First-principles data

Calculations on H in the symmetric tilt Σ3(111)/[1-10] GB of fcc Al (most stable site, one solute atom per 0.83 nm²) with r2SCAN meta-GGA yield a solute-to-nearest-Al distance for the H solute of 1.81 angstrom, a Bader charge of the hydrogen solute of -1.20 e and a V_Voronoi of the H solute of 9.2 Å³.